formula & system & method & remark & result \\
\hline
(100) silicon with a 2×1 dimer reconstruction and every dimer atom singly F-terminated & etch step (*Si)2(*SiF)SnF + HF(g) → (*Si)(*SiF)SnF2 + *SiH (HF breaking the Sn-Si back bond; Sn in place of the reacting Si atom), simulation cell of 1.18 nm² & transition-state theory on HSE06-D3(BJ)//r2SCAN+rVV10 with a ωB97M-V cluster correction & r2SCAN+rVV10 missed its lab check on barriers & log10 of the rate of crossing the barrier in s⁻¹ (from the gas at 1 Torr, per free site, 25 °C) -17.8; log10 of the rate of crossing the barrier in s⁻¹ (from the gas at 1 Torr, per free site, 250 °C) -8.9; log10 of the rate of crossing the barrier in s⁻¹ (from the gas at 1 Torr, per free site, 600 °C) -4.1; log10 of the rate constant of crossing the barrier in s⁻¹ (from the adsorbed state, 25 °C) -16.8; log10 of the rate constant of crossing the barrier in s⁻¹ (from the adsorbed state, 250 °C) -4.0; log10 of the rate constant of crossing the barrier in s⁻¹ (from the adsorbed state, 600 °C) 2.8 \\
(100) germanium with a 2×1 dimer reconstruction and every dimer atom singly Cl-terminated & etch step (*Ge)2(*GeCl)GeCl + HF(g) → (*Ge)2(*GeCl)GeF + HCl(g) (HF replacing Cl), simulation cell of 1.28 nm² & transition-state theory on RPBE//r2SCAN+rVV10 & r2SCAN+rVV10 missed its lab check on barriers & log10 of the rate of crossing the barrier in s⁻¹ (from the gas at 1 Torr, per free site, 25 °C) -18.2; log10 of the rate of crossing the barrier in s⁻¹ (from the gas at 1 Torr, per free site, 250 °C) -9.2; log10 of the rate of crossing the barrier in s⁻¹ (from the gas at 1 Torr, per free site, 600 °C) -4.3 \\
low-cristobalite SiO$_2$(101) carrying 4.9 single silanol (≡Si–OH) sites per nm² & etch step (*O)3SnF + HF(g) → (*O)2SnF2···*OH (HF adding across the Sn-O back bond; Sn in place of the reacting Si atom), simulation cell of 1.63 nm² & transition-state theory on HSE06-D3(BJ)//r2SCAN+rVV10 with a CCSD(T) cluster correction & r2SCAN+rVV10 missed its lab check on barriers & log10 of the rate of crossing the barrier in s⁻¹ (from the gas at 1 Torr, per free site, 25 °C) 4.5; log10 of the rate of crossing the barrier in s⁻¹ (from the gas at 1 Torr, per free site, 250 °C) 3.5; log10 of the rate of crossing the barrier in s⁻¹ (from the gas at 1 Torr, per free site, 600 °C) 3.1 \\
otherwise H-covered 4H-SiC(000-1) & reaction SiCl2(g) + CH3* → CH2(SiHCl2)* (insertion in a surface bond) at a surface C atom, a neighbouring C bears H, 0.98 nm² cell & transition-state theory on ωB97M-V//r2SCAN+rVV10 with a CCSD(T) cluster correction & not checked against measurements & log10 of the rate of crossing the barrier in s⁻¹ (from the gas at 1 Torr, per free site, 1100 °C) -4.3; log10 of the rate of crossing the barrier in s⁻¹ (from the gas at 1 Torr, per free site, 1350 °C) -3.2; log10 of the rate of crossing the barrier in s⁻¹ (from the gas at 1 Torr, per free site, 1600 °C) -2.4 \\
otherwise H-covered Si(001)-(2×1) with SB steps (rebonded) & reaction SiH3CH3(g) → SiH2CH3* + H* (dissociative adsorption; SiH2CH3 goes to the Ge atom and H to the Si atom) at two neighbouring rebonded atoms at a step's foot (bare Si and bare Ge), A = 4.73 nm² per surface cell & transition-state theory on RPBE//r2SCAN+rVV10 & r2SCAN+rVV10 missed its lab check on barriers & log10 of the rate of crossing the barrier in s⁻¹ (from the gas at 1 Torr, per free site, 400 °C) 1.3; log10 of the rate of crossing the barrier in s⁻¹ (from the gas at 1 Torr, per free site, 600 °C) 1.5; log10 of the rate of crossing the barrier in s⁻¹ (from the gas at 1 Torr, per free site, 800 °C) 1.7; log10 of the rate of crossing the barrier in s⁻¹ (from the gas at 1 Torr, per free site, 1000 °C) 1.8 \\
β-Si$_3$N$_4$(0001) terminated with 6.0 NH$_2$ and 6.0 NH groups per nm² & reaction N-SiH2Cl* + N2H4 → N-SiH2(NHNH2)* + HCl (co-reactant's ligand exchange; following N-H* + SiH2Cl2 → N-SiH2Cl* + HCl; the grafted Si is bonded to one NH of the surface), A = 1.50 nm² per surface cell & transition-state theory on rev-vdW-DF2//r2SCAN+rVV10 & r2SCAN+rVV10 missed its lab check on barriers; the products lie above the transition state & log10 of the rate of crossing the barrier in s⁻¹ (from the gas at 1 Torr, per free site, 100 °C) -1.9; log10 of the rate of crossing the barrier in s⁻¹ (from the gas at 1 Torr, per free site, 200 °C) -1.4; log10 of the rate of crossing the barrier in s⁻¹ (from the gas at 1 Torr, per free site, 300 °C) -1.1; log10 of the rate of crossing the barrier in s⁻¹ (from the gas at 1 Torr, per free site, 400 °C) -0.8; log10 of the rate constant of crossing the barrier in s⁻¹ (from the adsorbed state, 100 °C) 4.9; log10 of the rate constant of crossing the barrier in s⁻¹ (from the adsorbed state, 200 °C) 6.2 \\
amorphous InGaZnO$_4$ surface bearing 6.9 OH groups per nm² & reaction O-GaEt2* + H2O → O-GaEt(OH)* + C2H6 (co-reactant's ligand exchange; following O-H* + GaEt3 → O-GaEt2* + C2H6; the grafted Ga is bonded to two O of the surface), A = 1.16 nm² per surface cell & transition-state theory on r2SCAN+rVV10 & this method missed its lab check on barriers; a lower path may exist; one patch of a glass that a learned potential made & log10 of the rate of crossing the barrier in s⁻¹ (from the gas at 1 Torr, per free site, 200 °C) -2.0; log10 of the rate of crossing the barrier in s⁻¹ (from the gas at 1 Torr, per free site, 300 °C) -1.4; log10 of the rate of crossing the barrier in s⁻¹ (from the gas at 1 Torr, per free site, 400 °C) -0.9 \\